First-principles data

1. a Si dangling bond (backed by three O) near the interface of SiO2 on Si(001) (model 4), 3.8 Å into the amorphous SiO2 from interface 1, total charge 0, reaction: Si• + H2 → Si-H + H: RPBE (remark: one path at one site in one model; the same calculation in HSE06 missed its lab check) energy of the initial state relative to the neutral dangling bond alone and H2 in the gas 0.31 eV, energy of the transition state relative to the neutral dangling bond alone and H2 in the gas 0.82 eV, energy of the final state relative to the neutral dangling bond alone and H2 in the gas 0.74 eV, reaction energy from separated reactants to separated products 0.50 eV
2. a Si dangling bond (backed by three C) near the interface of SiO2 on 4H-SiC(11-20), 0.8 Å into the 4H-SiC from interface 2, total charge 0, reaction: Si• + H2 → Si-H + H: LC-ωPBE (remark: one path at one site in one model; the H2 is bound to the site; the same calculation in HSE06 missed its lab check) energy of the initial state relative to the neutral dangling bond alone and H2 in the gas 1.23 eV, energy of the transition state relative to the neutral dangling bond alone and H2 in the gas 1.29 eV, energy of the final state relative to the neutral dangling bond alone and H2 in the gas 1.18 eV, reaction energy from separated reactants to separated products 0.75 eV